{"compound": "K2MnSe2", "space_group": "Ibam", "system": "Cu substituting for Mn, 1 in 6", "method": "HISS", "remark": "not the ground state", "theoretical largest Eg near the Fermi energy [eV]": 2.324, "theoretical energy gap between occupied and unoccupied states [eV]": 0.678, "total spin moment per cell [μB]": 24, "maximum site-projected spin moment [μB]": 4.556}
{"compound": "RhPt8Al2", "space_group": "C2/m", "method": "HSE06", "remark": "doubtful: it includes the strain energy of another functional's geometry", "formation energy per atom [eV/atom]": -0.6}
{"compound": "Y2AuAg3", "space_group": "P4mm", "system": "Sr-on-Y substitution (Sr(Y)) (next to 6 Ag and 4 Au), 1 in 8", "method": "AM05", "DOS near EF (about ±0.4 eV) [states/eV per atom]": 0.392}
{"compound": "Co2AuSi4", "space_group": "R-3m", "system": "Cd-on-Au substitution (Cd(Au)), 1 in 4", "method": "vdW-DF3-opt2", "remark": "doubtful: it includes the strain energy of another functional's geometry", "energy of substitution [eV]": 0.4}
{"compound": "Pt3Au2Cu4", "space_group": "C2/m", "system": "(100)-oriented surface, 12.0 Å film", "method": "HSE06", "remark": "doubtful", "DOS near EF (about ±0.2 eV) [states/eV per atom]": 0.242}
{"compound": "Ba4V2Se5S3", "space_group": "P1", "method": "PET-OMat-S (machine-learned potential)", "speed of sound (shear waves, polycrystal) [km s⁻¹]": 1.740, "Debye temperature (elastic) [K]": 184.8}
{"compound": "HfNb2Se6", "space_group": "C2/m", "method": "r²SCAN+SOC", "theoretical electronic band gap [eV]": 0.0}
{"compound": "EuMg2H6", "space_group": "P4/mmm", "system": "Co-on-Mg substitution (Co(Mg)), 1 in 8", "method": "PBEsol", "total spin moment per cell [μB]": 29, "maximum site-projected spin moment [μB]": 6.611}
{"compound": "RbK2Ag3Sb2", "space_group": "R-3m", "system": "neutral vacancy on the Rb sublattice (V(Rb)), 32-atom cell, from the pure elements", "method": "r2SCAN", "ΔEf [eV]": 2.3}
{"compound": "HfTi7N4", "space_group": "Imm2", "system": "(010)-oriented surface, 10.4 Å film", "method": "r2SCAN", "DOS near EF (about ±0.2 eV) [states/eV per atom]": 0.681}
{"compound": "CsKNa2Te2", "space_group": "P-3m1", "system": "(10-10)-oriented surface, 13.9 Å film", "method": "AM05", "CBM depth below vacuum [eV]": 2.2}
{"compound": "half-Heusler HfRhAs", "system": "Sc-on-Hf substitution (Sc(Hf)), 1 in 8", "method": "LDA", "energy of substitution [eV]": 0.0}
{"compound": "MgTiRh4Zn2", "space_group": "P4/mmm", "system": "Ga-on-Zn substitution (Ga(Zn)) (site 1 of 2), 1 in 8", "method": "r2SCAN", "lattice constant a [Å]": 4.270, "c lattice constant [Å]": 6.082, "mean dopant-site bond length (CN = 8) [Å]": 2.591, "atomic volume change ΔΩ/Ω0 [%]": 0.034}
{"compound": "OsSbTe", "space_group": "P21/c", "system": "Ir-on-Os substitution (Ir(Os)), 1 in 16", "method": "r²SCAN+rVV10", "energy of substitution [eV]": -0.3}
{"compound": "BaSr3Se3Te", "space_group": "Pmmm", "method": "PBEsol", "bulk modulus K [GPa]": 41}
{"compound": "Sc5ZrRu6", "space_group": "Immm", "method": "PBEsol", "DOS near EF (about ±0.4 eV) [states/eV per atom]": 0.811, "isotropic shear modulus μ (Hill approximation) [GPa]": 66.28, "E_VRH [GPa]": 175.2, "isotropic Poisson ratio (VRH)": 0.322, "vL (polycrystal) [km s⁻¹]": 5.627, "speed of sound (shear waves, polycrystal) [km s⁻¹]": 2.885}
{"compound": "Ca6TiO8", "space_group": "Fm-3m", "system": "neutral O interstitial, 30-atom cell, from the pure elements", "method": "MACE-MPA-0 (machine-learned potential)", "ΔEf [eV]": 0.5}
{"compound": "Al2Ga3P2As3", "space_group": "Cm", "method": "WC", "remark": "doubtful: it includes the strain energy of another functional's geometry", "mixing enthalpy with respect to Imm2 Al5P2As3 and Imm2 Ga5P2As3 [meV per atom]": -0.207}
{"compound": "Mn3Al2B2", "space_group": "Cmmm", "system": "(100)-oriented surface, 7.1 Å film", "method": "PBEsol", "E_surf [J/m2]": 3.1}
{"compound": "TiCuSn4", "space_group": "P4/mcc", "system": "Nb-on-Ti substitution (Nb(Ti)), 1 in 4", "method": "PBEsol", "DOS near EF (about ±0.4 eV) [states/eV per atom]": 0.591}
{"compound": "NaCrF6", "space_group": "Fm-3m", "system": "Ca-on-Na substitution (Ca(Na)), 1 in 4", "method": "BLYP", "energy of substitution [eV]": -5.1}
{"compound": "V2CdBr6", "space_group": "C2/m", "method": "r²SCAN+D3(BJ)-ATM", "remark": "not the ground state", "conduction-band effective mass [m₀]": 0.45}
{"compound": "TaNi6Ga", "space_group": "P4/mmm", "system": "neutral Ni-on-Ga antisite (Ni(Ga)), 32-atom cell", "method": "r2SCAN", "DOS near EF (about ±0.4 eV) [states/eV per atom]": 0.558, "spin polarization near the Fermi level [%]": -18.99, "total spin moment per cell [μB]": 1.948, "maximum site-projected spin moment [μB]": 1.060}
{"compound": "YMn2Si", "space_group": "R3m", "method": "optPBE-vdW", "DOS near EF (about ±0.4 eV) [states/eV per atom]": 0.809}